When a neutral As vacancy (6-fold site) in As2S3 (C2/m) (30-atom cell, As-rich) is calculated with MACE-MPA-0+D3(BJ) (machine-learned potential), the E_form is 1.0 eV.